Calculated properties

Q: What does r2SCAN meta-GGA give for VFe5S8 in Pm?
A: The lattice constant a is 8.715 Å, the lattice constant b is 3.218 Å, the lattice constant c is 8.797 Å, the density is 4.488 g/cm³, the mean distance to the nearest neighbour is 2.198 Å and the β of the conventional cell is 118.4 °.